DFT results

At the r²SCAN+rVV10 level, the reaction SiH3CH3(g) → SiH3* + CH3* (dissociative adsorption) at the two atoms of one dimer (bare Ge and bare Ge) on hydrogen-passivated (2×1) reconstruction of the germanium (001) surface, outside the reaction site (2.56 nm² surface cell) shows a length of the new Si-Ge bond in the product of 2.37 Å and a length of the new C-Ge bond in the product of 1.98 Å.
According to TASK on r²SCAN geometries, P63mc 4H-SiC with 1.56% substitution of C by Sb (7.6×10²⁰ cm⁻³) (r2SCAN cell dimensions of the dopant-free crystal, periodic neutral dopants, h site 4-fold coordinated by Si, local point group 3m, spin-orbit effects excluded) (remark: the same calculation in HSE06 missed its lab check; another form is close in energy, and other methods may prefer it) has an optical effective mass along c (undoped host with as many electrons in rigid bands) of 0.497 m_e and an optical effective mass perpendicular to c (undoped host with as many electrons in rigid bands) of 0.373 m_e.